Computed values

Task: estimate the PBEsol result for the molybdenum niobium nitride MoNbN2 (P4/mmm).
Answer: bulk modulus B_0 347 GPa

Q: What does MACE-MPA-0 (machine-learned potential) give for the indium gallium aluminum antimonide InGa3AlSb5 (Imm2)?
A: The bulk modulus B_0 is 48 GPa.